DFT results

Crystal  Space group  Case  Method  Result
Lu4Bi3Te  Pm-3m  spin-orbit: if heavy  the Boltzmann equation for a metal (on r²SCAN's electron-phonon coupling, with PBEsol's spin-orbit correction)  phonon-limited resistivity at 300 K 28.65 μΩ cm; phonon-limited resistivity at 300 K along the best direction in r2SCAN, with any correction for spin-orbit coupling 28.65 μΩ cm; ratio of the highest to the lowest resistivity by direction in r2SCAN, with any correction for spin-orbit coupling 1.00; mean free path of electrons at 300 K in r2SCAN, with any correction for spin-orbit coupling 10.6 nm; Drude lifetime of the electrons at 300 K in r2SCAN, with any correction for spin-orbit coupling 14.1 fs; resistivity at 300 K of a square wire 8 nm wide in r2SCAN, with any correction for spin-orbit coupling 49.1 μΩ cm
Ru3VC  Pm-3m  -  r2SCAN  largest atomic moment 1.67 μB; magnetisation 0.15 T; size of the spin polarisation at Fermi level 69 %; lead of parallel spins over the best other order 17 meV per magnetic atom